{"compound": "HCOO(ads) on Ir(111) with an initial EtCp coverage of 1.2 per nm²", "system": "supercell area of 1.61 nm²", "method": "RPBE//rev-vdW-DF2", "remark": "the same calculation in rev-vdW-DF2 missed its lab check on clean surfaces", "E_f [H2O(g)/CH4(g)/H2(g) reference] [eV]": 2.13}
{"compound": "a free-standing (10-10) film of 5 cation layers cut from hexagonal (P-3m1) La2O3", "system": "indexed on a 3.9 × 3.9 × 6.1 Å cell, bare", "method": "HSE06 on r2SCAN+rVV10 geometries", "remark": "not checked against measurements; the k-mesh can miss a band edge", "IE (higher-E_vac face) [eV]": 5.58, "depth of the valence band maximum below the lower of the two surface vacuum levels [eV]": 5.55, "electron affinity of the surface with the higher vacuum level [eV]": 1.47, "EA (lower-vacuum-level face) [eV]": 1.44, "calculated E_gap (counting any surface states) [eV]": 4.11}